Computed values

1. wurtzite CdTe in P63mc, neutral Te vacancy, 36-atom cell: DFT (PBEsol) mean outward shift of the defect site's first shell of neighbours -0.359 Å, largest shift of a host atom 1.308 Å
2. ordered Al0.5In0.5CuO2 in P-3m1, neutral O vacancy (next to 3 Al and 1 Cu), 32-atom simulation cell: DFT (PBE) mean outward shift of the defect site's first shell of neighbours -0.100 Å, largest shift of a host atom 0.467 Å
3. Sc2InAl3N6 in Cm, neutral In-on-Al antisite (site 2 of 3), 36-atom simulation cell: DFT (r2SCAN) mean outward shift of the defect site's first shell of neighbours 0.127 Å, largest shift of a host atom 0.203 Å
4. Ti2P in P-62m, neutral Ti vacancy (11-fold site), 27-atom simulation cell: DFT (PBE) mean outward shift of the defect site's first shell of neighbours -0.028 Å, largest shift of a host atom 0.193 Å
5. HfTaNb4N6 in Pm, neutral N vacancy (next to 1 Hf, 3 Nb and 2 Ta), 24-atom cell: DFT (r2SCAN) mean outward shift of the defect site's first shell of neighbours 0.006 Å, largest shift of a host atom 0.042 Å
6. Cu3Au-type Ag3In, neutral In vacancy, 32-atom simulation cell: DFT (LDA) mean outward shift of the defect site's first shell of neighbours -0.055 Å, largest shift of a host atom 0.055 Å
7. Ge3C in R3m, neutral Ge-on-C antisite, 28-atom simulation cell: DFT (PBE) mean outward shift of the defect site's first shell of neighbours 0.322 Å, largest shift of a host atom 0.374 Å
8. ordered In0.75Ga0.25Se0.5S0.5 in R3m, neutral In-on-Ga antisite, biaxial ε∥ = +2.4%, (0001) plane in the ordered lattice's basis, cell size 32 atoms: rev-vdW-DF2 mean outward shift of the defect site's first shell of neighbours 0.138 Å, largest shift of a host atom 0.152 Å
9. anatase-type ZrO2 in I4_1/amd, neutral Zr vacancy, 30-atom simulation cell: DFT (PBE) mean outward shift of the defect site's first shell of neighbours 0.218 Å, largest shift of a host atom 0.249 Å
10. Cs3P2Cl9 in P-3m1, neutral Cs vacancy (site 2 of 2), 28-atom cell: DFT (r2SCAN) mean outward shift of the defect site's first shell of neighbours -0.048 Å, largest shift of a host atom 0.172 Å
11. ordered W0.75Mo0.25S1.5Se0.5 in P3m1, neutral Mo-on-W antisite (site 1 of 3), 36-atom simulation cell: PBE+D3(BJ) mean outward shift of the defect site's first shell of neighbours -0.001 Å, largest shift of a host atom 0.005 Å
12. Nb3Ga2 in P4/mbm, neutral Ga vacancy, 30-atom simulation cell: DFT (r2SCAN) mean outward shift of the defect site's first shell of neighbours -0.047 Å, largest shift of a host atom 0.119 Å
13. CoC2N2S2 in C2/m, neutral Co vacancy, 28-atom simulation cell: rVV10 mean outward shift of the defect site's first shell of neighbours 0.222 Å, largest shift of a host atom 0.385 Å
14. Ti3MoSi8 in Imm2, neutral Ti vacancy (site 2 of 2), 36-atom simulation cell: DFT (PBE) mean outward shift of the defect site's first shell of neighbours -0.111 Å, largest shift of a host atom 0.214 Å
15. ordered Hf0.25Zr0.25Ti0.5O2 in Cm, neutral O vacancy (site 2 of 8), 36-atom simulation cell: DFT (r2SCAN) mean outward shift of the defect site's first shell of neighbours 0.007 Å, largest shift of a host atom 0.134 Å
16. NaAg2Br2I in P3m1, neutral I vacancy, 24-atom simulation cell: DFT (PBEsol) mean outward shift of the defect site's first shell of neighbours -0.465 Å, largest shift of a host atom 0.939 Å